Simulation summary

AuGeLa<sub>2</sub> (space group P2<sub>1</sub>/m) | r2SCAN | Au-site V<sub>zz</sub> 27.8 ×10²¹ V/m² | η of the EFG at Au 0.58 | modulus of the gold nuclear quadrupole coupling e²Qq/h 367 MHz | position of the highest-frequency peak in the gold NQR spectrum 194 MHz
IrNi<sub>6</sub>Pd (space group P4/mmm) | r2SCAN | Ir-site V<sub>zz</sub> -1.62 ×10²¹ V/m² | η of the EFG at Ir 0.00 | modulus of the iridium nuclear quadrupole coupling e²Qq/h 31.9 MHz | position of the highest-frequency peak in the iridium NQR spectrum 16.0 MHz
Al<sub>3</sub>Hf<sub>2</sub>Ir<sub>2</sub>NiSc (space group Amm2) | r2SCAN | Hf-site V<sub>zz</sub> 17.7 ×10²¹ V/m² | η of the EFG at Hf 0.23
HgCdTe2 (space group R3m) | r2SCAN+rVV10 | Hg-site V<sub>zz</sub> -0.169 ×10²¹ V/m² | η of the EFG at Hg 0.00 | modulus of the mercury nuclear quadrupole coupling e²Qq/h 1.58 MHz | position of the highest-frequency peak in the mercury NQR spectrum 0.789 MHz